At the sX-LDA level, the (100) SnKH surface in Ama2 (thickness t = 14.0 Å) shows a calculated band gap of 0.26 eV.